Calculated properties

We ran r2SCAN on the 9 non-hydroxyl O atoms (those within 4 Å of the defect) at interstitial H (charge +1; as a hydroxyl; nearest metals Zn at 2.5 Å, Zn at 2.5 Å, Zn at 2.5 Å, Zn at 2.8 Å and Zn at 2.8 Å) in a-Ga-Zn-O (cation ratio Ga:Zn = 1:2) (remark: not checked against measurements; a learned potential made the glass; without the cell's charged background, about 0.2 eV higher per unit of positive charge) and found that its average O 1s XPS binding-energy shift (initial-state approximation, referenced to the same atoms without the defect) is 0.09 eV.
When the 11 O atoms (those within 4 Å of the defect) at an O vacancy holding one H (charge +1; as H on metal; the missing O was bonded to 2 In and 1 Ga; nearest metals Ga at 1.8 Å, In at 2.2 Å, In at 2.3 Å, In at 3.6 Å and Ga at 3.7 Å) in amorphous mixed oxide of indium, gallium and zinc in the atomic proportions 3:2:1 is calculated with r2SCAN (remark: not checked against measurements; a learned potential made the glass; without the cell's charged background, about 0.2 eV higher per unit of positive charge), the average O 1s XPS binding-energy shift (initial-state approximation, referenced to the same atoms without the defect) is 0.22 eV.
When the 11 O atoms (those within 4 Å of the defect) at interstitial H (charge -1; as H on metal; nearest metals Zn at 1.6 Å, In at 2.2 Å, Zn at 2.6 Å, Ga at 2.7 Å and Ga at 3.1 Å) in amorphous mixed oxide of indium, gallium and zinc in the atomic proportions 1:3:6 is calculated with r2SCAN (remark: not checked against measurements; a learned potential made the glass; usually not the lowest form at this charge; includes a lasting rearrangement of the glass; without the cell's charged background, about 0.2 eV higher per unit of positive charge), the average O 1s XPS binding-energy shift (initial-state approximation, referenced to the same atoms without the defect) is -0.08 eV.
When the 13 O atoms (those within 4 Å of the defect) at an O vacancy (charge 0; the missing O was bonded to 1 In and 2 Ga; nearest metals In at 1.8 Å, Ga at 1.8 Å, Ga at 3.0 Å, Ga at 3.1 Å and Ga at 3.5 Å) in amorphous In-Ga oxide (In:Ga = 1:5) is calculated with r2SCAN (remark: not checked against measurements; a learned potential made the glass), the average O 1s XPS binding-energy shift (initial-state approximation, referenced to the same atoms without the defect) is -0.16 eV.
When the 16 non-hydroxyl O atoms (those within 4 Å of the defect) at an O vacancy holding two H (charge +2; as one H on metal and a hydroxyl; the missing O was bonded to 1 Ga and 3 Zn; nearest metals Ga at 1.8 Å, Zn at 1.9 Å, Zn at 2.5 Å, Ga at 3.2 Å and Zn at 3.2 Å) in a-Ga-Zn-O (cation ratio Ga:Zn = 1:5) is calculated with r2SCAN (remark: not checked against measurements; a learned potential made the glass; without the cell's charged background, about 0.2 eV higher per unit of positive charge), the average O 1s XPS binding-energy shift (initial-state approximation, referenced to the same atoms without the defect) is 0.12 eV.
We ran r2SCAN on the 13 O atoms (those within 4 Å of the defect) at interstitial H (charge -1; as H on metal; nearest metals Zn at 1.8 Å, Ga at 1.8 Å, Zn at 2.2 Å, Zn at 2.5 Å and Zn at 2.7 Å) in amorphous mixed oxide of indium, gallium and zinc in the atomic proportions 1:1:4 (remark: not checked against measurements; a learned potential made the glass; usually not the lowest form at this charge; without the cell's charged background, about 0.2 eV higher per unit of positive charge) and found that its average O 1s XPS binding-energy shift (initial-state approximation, referenced to the same atoms without the defect) is -0.07 eV.
We ran r2SCAN on the 12 O atoms (those within 4 Å of the defect) at an O vacancy (charge 0; the missing O was bonded to 1 Ga and 3 Zn; nearest metals Zn at 1.2 Å, Ga at 1.9 Å, Zn at 2.3 Å, Zn at 2.6 Å and Zn at 3.6 Å) in amorphous mixed oxide of indium, gallium and zinc in the atomic proportions 2:1:2 (remark: not checked against measurements; a learned potential made the glass) and found that its average O 1s XPS binding-energy shift (initial-state approximation, referenced to the same atoms without the defect) is 0.11 eV.
We ran r2SCAN on the 17 non-hydroxyl O atoms (those within 4 Å of the defect) at an O vacancy holding two H (charge +2; as one H on metal and a hydroxyl; the missing O was bonded to 2 In and 2 Zn; nearest metals In at 2.1 Å, In at 2.2 Å, Zn at 2.6 Å, Zn at 3.1 Å and Zn at 3.2 Å) in amorphous mixed oxide of indium, gallium and zinc in the atomic proportions 2:1:3 (remark: not checked against measurements; a learned potential made the glass; without the cell's charged background, about 0.2 eV higher per unit of positive charge) and found that its average O 1s XPS binding-energy shift (initial-state approximation, referenced to the same atoms without the defect) is 0.21 eV.
We ran r2SCAN on the 14 O atoms (those within 4 Å of the defect) at an O vacancy (charge +2; the missing O was bonded to 2 Ga and 1 Zn; nearest metals Zn at 1.9 Å, Ga at 1.9 Å, Ga at 3.0 Å, Zn at 3.3 Å and Ga at 3.5 Å) in a-Ga-Zn-O (cation ratio Ga:Zn = 2:1) (remark: not checked against measurements; a learned potential made the glass; without the cell's charged background, about 0.2 eV higher per unit of positive charge) and found that its average O 1s XPS binding-energy shift (initial-state approximation, referenced to the same atoms without the defect) is 0.26 eV.
We ran r2SCAN on the 17 O atoms (those within 4 Å of the defect) at an O vacancy with one H 2.3 Å away (charge -1; as H on metal; the missing O was bonded to 1 In and 3 Zn; the metals nearest to the vacant site are In at 1.5 Å, Zn at 1.7 Å, Zn at 1.9 Å, Zn at 2.4 Å and Zn at 3.4 Å) in amorphous In-Zn oxide (In:Zn = 1:1) (remark: not checked against measurements; a learned potential made the glass; it may ionize in a larger cell; metals trap two of the electrons, and in HSE06 such forms are almost never as stable as charge +1; without the cell's charged background, about 0.2 eV higher per unit of positive charge) and found that its average O 1s XPS binding-energy shift (initial-state approximation, referenced to the same atoms without the defect) is 0.08 eV.
When the 12 O atoms (those within 4 Å of the defect) at an O vacancy (charge 0; the missing O was bonded to 1 In and 2 Zn; nearest metals Zn at 1.8 Å, In at 1.8 Å, Zn at 1.8 Å, In at 3.4 Å and In at 3.4 Å) in amorphous mixed oxide of indium, gallium and zinc in the atomic proportions 1:3:2 is calculated with r2SCAN (remark: not checked against measurements; a learned potential made the glass), the average O 1s XPS binding-energy shift (initial-state approximation, referenced to the same atoms without the defect) is 0.02 eV.
We ran r2SCAN on the 13 O atoms (those within 4 Å of the defect) at an O vacancy holding one H (charge -1; as H on metal; the missing O was bonded to 1 In and 2 Ga; nearest metals Ga at 1.7 Å, In at 2.0 Å, Ga at 3.0 Å, Ga at 3.5 Å and Ga at 3.5 Å) in a-In-Ga-O (cation ratio In:Ga = 1:1) (remark: not checked against measurements; a learned potential made the glass; it may ionize in a larger cell; metals trap two of the electrons, and in HSE06 such forms are almost never as stable as charge +1; includes a lasting rearrangement of the glass; without the cell's charged background, about 0.2 eV higher per unit of positive charge) and found that its average O 1s XPS binding-energy shift (initial-state approximation, referenced to the same atoms without the defect) is 0.14 eV.